Calculated properties

crystal & space group & system & functional & remark & E$_{surf}$ [J m⁻²] \\
\hline
LiTaIrAl(110) & F$\bar{4}$3m & 6.5 Å film & r2SCAN+SOC & doubtful: it includes the strain energy of another functional's geometry & 2.44 \\
scheelite-type lutetium vanadate(101) & - & 13.5 Å film & PET-MAD-S 1.6 (machine-learned potential) & - & 1.15 \\
Ti$_2$Co$_3$Al(100) & Cmmm & 4.1 Å film & PET-OMat-S (machine-learned potential) & - & 1.95 \\
CrWN$_2$(11$\bar{2}$0) & R3m & 7.1 Å film & vdW-DF-cx & not the ground state; doubtful: it includes the strain energy of another functional's geometry & 2.75 \\